[r2SCAN] (321) HoAu2Zn9 surface (space group I41/amd): specific surface energy = 1.2 J/m2
[r2SCAN] Rh16W7O42(SO6) (space group Fmmm), (010)-oriented surface: specific surface energy = 1.2 J/m2
[r2SCAN] Sc2SeS2 (space group Immm), (010) surface: specific surface energy = 0.5 J/m2
[r2SCAN] (14-50) CsBiF6 surface (space group R-3): specific surface energy = 0.1 J/m2
[r2SCAN] (001) LaPt2Al2 surface (space group I4/mmm): specific surface energy = 1.4 J/m2
[r2SCAN] (01-15) Ba2Ca2Al15 surface (space group R-3m): specific surface energy = 0.6 J/m2
[r2SCAN] (001) NdLuO3 surface (space group Pnma): specific surface energy = 1.3 J/m2
[r2SCAN] (103) Ir3InGa2 surface (space group P4/mmm): specific surface energy = 1.4 J/m2
[r2SCAN+rVV10] (1-10) Sn15CH64 surface (space group P1): specific surface energy = 0.1 J/m2
[r2SCAN] Zn8GaSi7Sb16 (space group I-4), (213) surface: specific surface energy = 0.7 J/m2
[r2SCAN] (010) Ga4SnS7 surface (space group Pc): specific surface energy = 0.3 J/m2
[r2SCAN] (10-10) Hf6CN2 surface (space group P-31m): specific surface energy = 2.3 J/m2
[r2SCAN] (101) Mo2O5 surface (space group I-4): specific surface energy = 0.8 J/m2
[r2SCAN+rVV10] (4-3-11) Th3Pd4 surface (space group R-3): specific surface energy = 1.5 J/m2
[r2SCAN] (100) Ti3VMo surface (space group P21/m): specific surface energy = 2.0 J/m2
[r2SCAN+rVV10] ZrNiPb (space group F-43m), (210) surface, no spin: specific surface energy = 2.1 J/m2
[r2SCAN] (001) MgGa2SiAs4 surface (space group I-42m): specific surface energy = 0.9 J/m2
[r2SCAN] (010) Ba2YGaTe5 surface (space group Cmc21): specific surface energy = 0.3 J/m2
[r2SCAN] (100) La6Ga11TaO28 surface (space group C2): specific surface energy = 1.4 J/m2
[r2SCAN+rVV10] (112) Cs2Zn3S4 surface (space group Ibam): specific surface energy = 0.5 J/m2
[r2SCAN] (102) Cu3Se2 surface (space group P-421m): specific surface energy = 0.4 J/m2
[r2SCAN+rVV10] (211) Ga2GeS surface (space group I-42d): specific surface energy = 0.8 J/m2
[r2SCAN] (021) SrMg4Ag surface (space group Cmcm): specific surface energy = 0.7 J/m2
[r2SCAN] (110) NaLa20Ag3S32 surface (space group I-4): specific surface energy = 0.6 J/m2
[r2SCAN+rVV10] (20-1) Ag3Sn4Se8 surface (space group C2/m): specific surface energy = 0.5 J/m2
[r2SCAN+rVV10] (110) AgInSnS4 surface (space group Imma): specific surface energy = 0.6 J/m2
[RPBE] (001) Cu23Ag17 surface (space group P1): specific surface energy = 0.7 J/m2
[r2SCAN+rVV10] VMoB2 (space group Amm2), (001) surface: specific surface energy = 3.9 J/m2
[r2SCAN+rVV10] (11-21) SrRh3Zn2 surface (space group P6/mmm): specific surface energy = 1.7 J/m2
[r2SCAN] (10-12) ordered Hf0.5Ti0.5B2 surface (space group P6/mmm): specific surface energy = 3.1 J/m2
[r2SCAN] (120) ScSbO3 surface (space group Pmmn) (remark: perhaps lowered by a distortion): specific surface energy = 0.2 J/m2
[r2SCAN+rVV10] (010) AgAlSeS surface (space group Cc): specific surface energy = 0.6 J/m2